Simulation summary

Q: What does r²SCAN+rVV10 give for CeSiO4 (Cmcm)?
A: The magnetization M is 0.00 μB per atom.

Task: estimate the DD-r²SCANH result for Sc2C3N6 (R32).
Answer: minimum direct energy gap less the fundamental gap with the dielectric-dependent hybrid DD-r²SCANH 0.00 eV

Task: estimate the rev-vdW-DF2 result for chalcopyrite BeCN2.
Answer: calculated bandgap energy 3.89 eV

Task: estimate the hybrid DFT (HSE06) result for NaPO3 (P21).
Answer: calculated smallest valence-to-conduction band separation at the same k-point 7.36 eV